Au1 Bi1 In1 (P3m1), Sn(In) (site 1 of 3), 1-in-12 replacement; optB88-vdW (remark: doubtful: it includes the strain energy of another functional's geometry); substitution energy E_sub 0.18 eV
2H-barium nickelate (P6₃/mmc), W(Ni), 1-in-6 replacement; r2SCAN+rVV10; substitution energy E_sub -4.68 eV
Mo5 Nb3 (Im3̄m), Zr(Nb), 1-in-12 replacement; GGA-PBEsol; substitution energy E_sub 0.31 eV
Ca3 Ge4 Ru4 (I4̄3m), Zn(Ge), 1-in-12 replacement; r²SCAN; substitution energy E_sub 1.62 eV
C2 W1 Y1 (Pnma), Si(C) (next to 2 W), 1-in-16 replacement; PET-OMAD-S (machine-learned potential); substitution energy E_sub 1.78 eV
P2 Rh5 Y2 (P4/mmm), Te(P), 1-in-8 replacement; HSE06; substitution energy E_sub 2.07 eV
HfZr2Ga2 (P4/mbm), Al substituting for Ga, 1 in 12; MACE-MPA-0 (machine-learned potential); substitution energy E_sub 0.40 eV
alpha-Si3N4 (P31c), Re substituting for Si (site 1 of 2), 1 in 12; vdW-DF (remark: doubtful: it includes the strain energy of another functional's geometry); substitution energy E_sub 5.03 eV